| compound | space group | method | avg. distance from Te to its 6 NNs [Å] | avg. distance from Se to its 6 NNs [Å] |
|---|---|---|---|---|
| Sr2Pb4Te3Se3 | C2/m | HSE06 | 3.248 | 3.165 |